First-principles data

## monoclinic intermetallic GaSn11 (space group Cm, no. 8), ε_biax = -2.4% in the (001) plane
MACE-MPA-0 (machine-learned potential) results
strain energy: 7.913 meV per atom
mean in-plane stress σ_∥ (positive = tensile): -1.978 GPa

## monoclinic GeSiN2O (space group Cm, no. 8), -3% axial strain along [100] at fixed cross-section
PBE results
strain energy: 7.866 meV per atom
uniaxial stress (tension positive): -5.999 GPa

## tetragonal intermetallic Fe6PtPd5 (space group P4/mmm, no. 123), -2.4% axial strain along [100] at fixed cross-section
EAM (force field) results
strain energy: 6.976 meV per atom
uniaxial stress (tension positive): -7.226 GPa

## Zn2Sc2O5 (space group P63/mmc), -2.25% biaxial strain in the (11-20) plane, other dimensions held
PBE results
remark: doubtful
strain energy: 13.61 meV per atom

## hexagonal BaAgAs (barium silver arsenide) (space group P63/mmc, no. 194), ε_biax = +3% in the (10-10) plane, all other strains zero
PBEsol results
strain energy: 16.66 meV per atom
mean in-plane stress σ_∥ (positive = tensile): 3.078 GPa

## W3MoS7Se (space group P3m1), -1.5% uniaxial strain along [1-100], other dimensions held
MACE-MPA-0+D3(BJ) (machine-learned potential) results
strain energy: 3.390 meV per atom
uniaxial stress (tension positive): -4.067 GPa

## CsBa2AsBr2 (space group P-6m2), +1.5% biaxial strain in the (0001) plane, other dimensions held
PET-OMAD-S+D3(BJ) (machine-learned potential) results
strain energy: 3.262 meV per atom
mean in-plane stress σ_∥ (positive = tensile): 0.881 GPa

## Sc2GaAlO6 (space group R3), +3% biaxial strain in the (0001) plane, other dimensions held
MACE-MPA-0 (machine-learned potential) results
strain energy: 26.22 meV per atom
mean in-plane stress σ_∥ (positive = tensile): 12.42 GPa

## bcc Ta, ε_biax = +2% in the (001) plane
CHGNet 0.3.0 (machine-learned potential) results
strain energy: 5.440 meV per atom
mean in-plane stress σ_∥ (positive = tensile): 2.439 GPa

## hexagonal ordered Si0.5Ge0.5 (space group P-6m2, no. 187), +1.6% uniaxial deformation along [11-20]
Tersoff (force field) results
strain energy: 2.416 meV per atom
uniaxial stress (tension positive): 2.284 GPa

## cubic ordered Sc0.25In0.75N (space group Pm-3m, no. 221), ε_biax = -4.5% in the (001) plane
PBEsol results
strain energy: 62.03 meV per atom
mean in-plane stress σ_∥ (positive = tensile): -19.91 GPa

## MgPbO2 (magnesium lead oxide), 2D slab, biaxial in-plane strain ε = -1.5%
PET-OMAD-S (machine-learned potential) results
strain energy: 5.154 meV per atom
average in-plane stress (tensile positive): -1.454 N/m

## Na2TaNbO6 (space group P4/mmm), +2.25% shear strain between [001] and [100]
PBE results
strain energy: 1.525 meV per atom
shear stress σ_s: 1.749 GPa

## trigonal Zn4Ta2O9 (zinc tantalum oxide) (space group P-3c1, no. 165), ε_biax = -1.5% in the (0001) plane, all other strains zero
PET-MAD-S 1.6 (machine-learned potential) results
strain energy: 6.973 meV per atom
mean in-plane stress σ_∥ (positive = tensile): -7.097 GPa

## rhombohedral ordered Cd0.2Zn0.8S (space group R3m, no. 160), +1.5% uniaxial deformation along [0001]
PET-MAD-S 1.6 (machine-learned potential) results
strain energy: 1.693 meV per atom
uniaxial stress (tension positive): 1.726 GPa

## orthorhombic intermetallic Fe3PtNi8 (space group Pmmm, no. 47), ε_biax = +3% in the (001) plane
MACE-MPA-0 (machine-learned potential) results
strain energy: 16.35 meV per atom
mean in-plane stress σ_∥ (positive = tensile): 6.902 GPa